1. AgCu8 (I4/mmm): GGA-PBEsol mean density of states in a window of roughly ±0.2 eV centred on EF 0.282 states/eV per atom, energy difference ΔE with respect to the P-31m phase -7.29 meV/atom
2. Hf3SSe2Te3 (P3m1), +1.6% biaxial strain in the (0001) plane: rev-vdW-DF2 mean density of states in a window of roughly ±0.2 eV centred on EF 0.219 states/eV per atom, ΔE vs. the undeformed cell 4.029 meV/atom, mean in-plane stress (negative in compression) 1.515 GPa
3. cubic V3Au (Pm-3m): DFT-LDA mean density of states in a window of roughly ±0.2 eV centred on EF 1.602 states/eV per atom, mean Fermi velocity ⟨vF⟩ 2.731 10⁵ m/s
4. rhombohedral CuSnBi (R-3m), pressurized to 1.5 GPa: DFT-LDA (remark: doubtful) mean density of states in a window of roughly ±0.2 eV centred on EF 0.361 states/eV per atom